DFT (PBE) predicts that L10 TiGa (uniaxially strained by -1.2% along [001]) has a lowest optical phonon at the zone centre (negative if imaginary) of 194.4 cm⁻¹.
SevenNet-l3i5 (machine-learned potential) predicts that trigonal Ga3AlNSb3 in P3m1 has a lowest optical phonon at the zone centre (negative if imaginary) of -160.5 cm⁻¹.
PW91 gives cuprite copper(I) oxide a lowest optical phonon at the zone centre (negative if imaginary) of 66.66 cm⁻¹.
GFN1-xTB (tight binding) predicts that a sheet of C (+2.4% biaxial strain in its plane) has a lowest optical phonon at the zone centre (negative if imaginary) of 789.3 cm⁻¹.
r2SCAN meta-GGA predicts that cubic ordered Ba0.5Sr0.5ZrO3 in Fm-3m (same cell size and shape as BaCaZr2O6) has a lowest optical phonon at the zone centre (negative if imaginary) of -144.3 cm⁻¹.
PET-OMat-S (machine-learned potential) predicts that orthorhombic CoCuGe2 in Pnnm has a lowest optical phonon at the zone centre (negative if imaginary) of 62.89 cm⁻¹.
DFT (PBE) gives tetragonal ordered Hf0.5Ti0.5SiO4 in I-4m2 (same cell size and shape as HfZrSi2O8) a lowest optical phonon at the zone centre (negative if imaginary) of 156.6 cm⁻¹ and a mean electronic relative permittivity of 4.995.
PET-MAD-S 1.6 (machine-learned potential) predicts that a freestanding sheet of platinum diselenide (PtSe2) (+3% in-plane biaxial strain) has a lowest optical phonon at the zone centre (negative if imaginary) of 159.8 cm⁻¹.